1. a-InGaO (In:Ga = 2:1), O atom (neighbours Ga at 1.97 Å (which has 4 O), Ga at 2.10 Å (5 O), In at 2.12 Å (6 O), In at 2.23 Å (7 O); 1.89 Å from the defect) at an O vacancy (charge +2; the missing O was bonded to 2 In and 1 Ga; nearest metals Ga at 2.0 Å, In at 2.3 Å, In at 2.5 Å, Ga at 2.7 Å and In at 3.0 Å), smeared by 1 eV, energy axis anchored to the peak position measured for ZnO: LAK with a full core hole on r2SCAN geometries (remark: not checked against measurements; a learned potential made the glass) peak cross-section of the O K-edge absorption (1st of 2 peaks) 1.27 Mb, peak cross-section of the O K-edge absorption (2nd of 2 peaks) 0.64 Mb
2. a-InZnO (In:Zn = 1:3), mean spectrum of 8 random O atoms, defect-free quenched configuration #5, spectral broadening 1 eV, measured ZnO peak used as the energy calibration standard: r2SCAN with a full core hole (remark: not checked against measurements; a learned potential made the glass) peak cross-section of the O K-edge absorption (the only peak) 0.98 Mb
3. low-density amorphous structure of InGaZnO4 at 5.53 grams per cubic centimetre, O atom (neighbours Ga at 1.80 Å (which has 4 O), Zn at 1.88 Å (4 O), Zn at 1.95 Å (5 O)), defect-free quenched configuration #5, spectral broadening 1 eV, measured ZnO peak used as the energy calibration standard: r2SCAN with a full core hole (remark: not checked against measurements; a learned potential made the glass) peak cross-section of the O K-edge absorption (1st of 2 peaks) 1.22 Mb, peak cross-section of the O K-edge absorption (2nd of 2 peaks) 0.77 Mb
4. amorphous mixed oxide of indium, gallium and zinc in the atomic proportions 5:1:3, O atom (neighbours Zn at 2.00 Å (which has 4 O), In at 2.18 Å (6 O), In at 2.22 Å (6 O), In at 2.25 Å (5 O)), defect-free quenched configuration #5, spectral broadening 1 eV, measured ZnO peak used as the energy calibration standard: r2SCAN with a full core hole (remark: not checked against measurements; a learned potential made the glass) peak cross-section of the O K-edge absorption (1st of 2 peaks) 0.82 Mb, peak cross-section of the O K-edge absorption (2nd of 2 peaks) 0.98 Mb
5. amorphous mixed oxide of indium, gallium and zinc in the atomic proportions 3:2:1, O atom (neighbours In at 2.11 Å (which has 6 O), In at 2.16 Å (6 O), In at 2.21 Å (6 O), Zn at 2.22 Å (5 O)), defect-free quenched configuration #6, spectral broadening 1 eV, measured ZnO peak used as the energy calibration standard: r2SCAN with a full core hole (remark: not checked against measurements; a learned potential made the glass) peak cross-section of the O K-edge absorption (1st of 4 peaks) 1.07 Mb, peak cross-section of the O K-edge absorption (2nd of 4 peaks) 0.71 Mb, peak cross-section of the O K-edge absorption (3rd of 4 peaks) 0.67 Mb, peak cross-section of the O K-edge absorption (4th of 4 peaks) 0.68 Mb
6. amorphous In-Ga-Zn oxide (In:Ga:Zn = 1:3:6), O atom (neighbours Ga at 1.87 Å (which has 4 O), Zn at 1.96 Å (4 O), Zn at 2.03 Å (4 O), Zn at 2.04 Å (4 O)), defect-free, quenched sample 7, 1 eV broadening, energy scale calibrated to ZnO's measured peak: r2SCAN with half a core hole (remark: not checked against measurements; a learned potential made the glass) peak cross-section of the O K-edge absorption (1st of 3 peaks) 1.39 Mb, peak cross-section of the O K-edge absorption (2nd of 3 peaks) 0.63 Mb, peak cross-section of the O K-edge absorption (3rd of 3 peaks) 0.49 Mb
7. amorphous mixed oxide of indium, gallium and zinc in the atomic proportions 5:1:6, O atom (neighbours Zn at 2.00 Å (which has 4 O), In at 2.09 Å (4 O), Zn at 2.11 Å (4 O), In at 2.30 Å (6 O); 2.69 Å from the defect) at an O vacancy (charge +2; the missing O was bonded to 2 In and 2 Zn; nearest metals Zn at 2.1 Å, In at 2.2 Å, In at 2.3 Å, Zn at 2.4 Å and Zn at 3.2 Å), smeared by 1 eV, energy axis anchored to the peak position measured for ZnO: r2SCAN with half a core hole (remark: not checked against measurements; a learned potential made the glass) peak cross-section of the O K-edge absorption (the only peak) 1.30 Mb
8. a-GaZnO (Ga:Zn = 1:2), O atom (neighbours Ga at 1.87 Å (which has 4 O), Zn at 1.97 Å (4 O), Zn at 2.00 Å (4 O), Zn at 2.17 Å (4 O)), defect-free quenched configuration #1, spectral broadening 1 eV, measured ZnO peak used as the energy calibration standard: r2SCAN with half a core hole (remark: not checked against measurements; a learned potential made the glass) peak cross-section of the O K-edge absorption (1st of 3 peaks) 1.31 Mb, peak cross-section of the O K-edge absorption (2nd of 3 peaks) 0.89 Mb, peak cross-section of the O K-edge absorption (3rd of 3 peaks) 0.65 Mb